DFT results

| Formula | System | Functional | Remark | Reactive adsorption energy from the gas (negative if exothermic) [eV] |
|---|---|---|---|---|
| SiMe2Cl2 adsorbed on bare Ge(100), with buckled dimers (p(2×2)) | coverage 0.78 per nm², reacted: split into SiC2H6Cl (on Ge) and Cl (on Ge), 1 Si-Cl bond opened | rev-vdW-DF2//r²SCAN+rVV10 | the same calculation in r2SCAN+rVV10 missed its lab check; other products may be lower | -1.32 |
| SiHCl3(ads) on clean Ir(111) | coverage 0.98 per nm², reacted: split into SiCl2 (on Ir), H (on Ir) and Cl (on Ir), 1 Si-H and 1 Si-Cl bonds opened | vdW-DF2 | the same calculation in r2SCAN+rVV10 missed its lab check; other products may be lower | -1.29 |
| HNEt2 adsorbed on amorphous SiO2 with 4.1 OH per nm² | coverage 0.69 per nm², reacted: C4H12N (with H from the surface, unbound) | RPBE-D3//r²SCAN+rVV10 | the same calculation in r2SCAN+rVV10 missed its lab check; one small patch, and a learned potential made the glass; the surface is metastable, as it has a lower form; other products may be lower | -1.30 |
| PCl3 on clean Si(100)-p(2×2) with buckled dimers | coverage 0.85 per nm², reacted: split into P (on Si) and 3 × Cl (on Si), 3 P-Cl bonds opened | rev-vdW-DF2//r²SCAN+rVV10 | the same calculation in r2SCAN+rVV10 missed its lab check; other products may be lower | -4.85 |
| SiMeCl3 adsorbed on bare anatase TiO2(101) | coverage 0.86 per nm², reacted: split into SiCH3Cl2 (on O and Ti) and Cl (on Ti), 1 Si-Cl bond opened | HSE06-D3//r²SCAN+rVV10 | not checked against measurements; other products may be lower | -1.92 |
| SiH4 adsorbed on bare wurtzite ZnO(10-10) | coverage 0.75 per nm², reacted: split into SiH3 (on O) and H (on Zn), 1 Si-H bond opened | RPBE-D3//r²SCAN+rVV10 | not checked against measurements; other products may be lower | -1.57 |
| hexafluoroacetylacetone (enol) adsorbed on Si0.5Ge0.5(100), with OH on each dimer's Si and H on its Ge, on alternate sides of the row | coverage 0.82 per nm², reacted: 1 of its O on 1 Si, 1 of its C on 1 Ge, inserted into a surface bond, and in the surface 1 Ge-Si bond opened | r²SCAN+rVV10 | not checked against measurements; one random arrangement of the alloy; other products may be lower | -1.45 |
| Si(nPr)Cl3 adsorbed on bare RuO2(110) | coverage 0.85 per nm², reacted: split into SiC3H7Cl2 (on O and Ru) and Cl (on Ru), 1 Si-Cl bond opened | r²SCAN+rVV10 | this method missed its lab check; the slab's magnetism is unchecked; the slab's magnetism is probably much exaggerated; other products may be lower | -3.23 |
| PCl3 bound to hydroxylated monoclinic HfO2(-111), areal OH densities: terminal 2.3/nm², bridging 2.3/nm² | coverage 0.76 per nm², reacted: split into PCl2 (on Hf and O) and Cl (on Hf), 1 P-Cl bond opened | ωB97M-V//r²SCAN+rVV10 | not checked against measurements; other products may be lower | -2.74 |
| SOCl2/c-TaN(100), clean surface, distorted | coverage 0.65 per nm², reacted: split into SO (on Ta) and 2 × Cl (on Ta), 2 S-Cl bonds opened | rev-vdW-DF2 | the same calculation in r2SCAN+rVV10 missed its lab check; distant slab atoms move, so it may depend on the cell's size; the thin slab distorts; the surface is metastable, as it has a lower form | -7.44 |
| hexafluorobutadiene adsorbed on bare Mo(110) | coverage 0.89 per nm², reacted: split into C4F4 (on Mo) and 2 × F (on Mo), 2 C-F bonds opened | rev-vdW-DF2 | the same calculation in r2SCAN+rVV10 missed its lab check; other products may be lower | -7.02 |
| CF2(ads) on clean Ta(110) | coverage 0.81 per nm², reacted: split into CF (on Ta) and F (on Ta), 1 C-F bond opened | r²SCAN+rVV10 | this method missed its lab check; other products may be lower | -6.21 |
| GaMe3 adsorbed on Ru(0001), with a quarter layer of O in hcp hollows (2×2) | coverage 0.99 per nm², reacted: split into GaCH3 (on Ru) and 2 × CH3 (on Ru), 2 Ga-C bonds opened | rev-vdW-DF2 | not checked against measurements; other products may be lower | -2.21 |
| SiH2/fluorinated α-Al2O3(0001) (15.3 bridging F nm⁻²) | coverage 0.73 per nm², reacted: SiH2F (with F from the surface, on Al) | r²SCAN+rVV10 | not checked against measurements; other products may be lower | -0.61 |
| 1,3-dimethylimidazol-2-ylidene adsorbed on TiN(111), with a full layer of O in the places of the next N, and H on one O in three | coverage 1.08 per nm², reacted: C5H9N2 (with H from the surface, unbound) | r²SCAN+rVV10 | not checked against measurements; an idealized termination; other products may be lower | -1.90 |
| AlEt3 adsorbed on bare amorphous InGaZnO4 | coverage 0.86 per nm², reacted: split into AlC4H10 (on O) and C2H5 (on Ga), 1 Al-C bond opened | rev-vdW-DF2//r²SCAN+rVV10 | not checked against measurements; one small patch, and a learned potential made the glass; counts from the monomer, though the vapour can be largely dimers; other products may be lower | -3.75 |
| HF/hydroxylated bixbyite In2O3(111), bridging OH density 3.4 nm⁻² | coverage 0.56 per nm², reacted: split into F (on In) and H (on O), 1 F-H bond opened | RPBE-D3//r²SCAN+rVV10 | not checked against measurements; other products may be lower | -1.13 |
| In(CH3)3 adsorbate on the bare W(110) surface | coverage 0.88 per nm², reacted: split into InCH3 (on W) and 2 × CH3 (on W), 2 In-C bonds opened | r²SCAN+rVV10 | this method missed its lab check | -4.67 |
| SiH4 on GaN(0001) with F:top-Ga = 3:4 | coverage 0.95 per nm², reacted: split into SiH3 (on F) and H (on Ga), 1 Si-H bond opened | RPBE-D3//r²SCAN+rVV10 | not checked against measurements; the slab has an unscreened polarization field; other products may be lower | -1.17 |
| AlMe3 adsorbed on fluorinated β-Ga2O3(010), with 2.9 terminal F and 8.7 bridging F per nm² | coverage 0.73 per nm², reacted: split into AlC2H6 (on F) and CH3 (on Ga), 1 Al-C bond opened | r²SCAN+rVV10 | not checked against measurements; counts from the monomer, though the vapour can be largely dimers; the surface is metastable, as it has a lower form; other products may be lower | -3.66 |
| atomic O adsorbed on Co(0001), with a full layer of H in fcc hollows | coverage 1.19 per nm², reacted: OH (with H from the surface, on Co) | r²SCAN+rVV10 | not checked against measurements; other products may be lower | -5.04 |
| SiH2Cl2 adsorbed on bare AlN(10-10) | coverage 1.08 per nm², reacted: split into SiH2Cl (on Al and N) and Cl (on Al), 1 Si-Cl bond opened | RPBE-D3//r²SCAN+rVV10 | not checked against measurements; other products may be lower | -3.64 |
| HfCp(NMe2)3 adsorbed on bare rutile SnO2(110) | coverage 0.78 per nm², reacted: split into HfC9H17N2 (on O) and C2H6N (on Sn), 1 Hf-N bond opened | rev-vdW-DF2//r²SCAN+rVV10 | not checked against measurements; depends on the slab's thickness; other products may be lower | -2.67 |
| SiH3(NMe2) adsorbed on bare CoSi2(111), ending in a Si-Co-Si trilayer | coverage 0.91 per nm², reacted: split into SiC2H8N (on Co and Si) and H (on Co and Si), 1 Si-H bond opened | vdW-DF2 | not checked against measurements; other products may be lower | -0.97 |